{"compound": "Nb3W2Mo", "space_group": "No. 99", "system": "(110) facet, 9.0 Å slab", "method": "BEEF-vdW", "work function φ [eV]": 4.7}
{"compound": "LiTaIrAl", "space_group": "No. 216", "system": "(110) facet, 10.8 Å slab", "method": "HISS", "work function φ [eV]": 3.8}
{"compound": "MgGa2SiAs4", "space_group": "No. 121", "system": "(100) facet, 5.8 Å slab", "method": "SCAN", "remark": "doubtful", "work function φ [eV]": 4.6}
{"compound": "HfNbCN", "space_group": "No. 156", "system": "(11-20) facet, 6.2 Å slab", "method": "hybrid DFT (HSE06)", "work function φ [eV]": 3.9}
{"compound": "Ir3Zn", "space_group": "No. 187", "system": "(11-20) facet, 4.1 Å slab", "method": "DFT (LDA)", "work function φ [eV]": 4.7}
{"compound": "RhAuIn4", "space_group": "No. 123", "system": "(101) facet, 7.4 Å slab", "method": "DFT (r2SCAN)", "work function φ [eV]": 4.1}
{"compound": "Ru2Co3Ni2", "space_group": "No. 8", "system": "(010) facet, 3.6 Å slab", "method": "DFT-PBEsol", "work function φ [eV]": 5.0}
{"compound": "SnGe8C", "space_group": "R3m", "system": "(11-20) surface, 5.9 Å film", "method": "DFT-PBEsol", "work function φ [eV]": 4.4}
{"compound": "MgLaCu", "space_group": "P-62m", "system": "(10-10) surface, 6.6 Å film", "method": "DFT (LDA)", "work function φ [eV]": 3.1}
{"compound": "Ba4AgIn", "space_group": "P4/mmm", "system": "(101) surface, 7.9 Å film", "method": "HISS", "work function φ [eV]": 2.4}
{"compound": "La3Ni3Ge2", "space_group": "No. 63", "system": "(110) facet, 7.8 Å slab", "method": "HISS", "work function φ [eV]": 2.9}
{"compound": "Nb3PdS6", "space_group": "R-3", "system": "(11-20) surface, 11.6 Å film", "method": "r2SCAN+D3(BJ)", "work function φ [eV]": 5.3}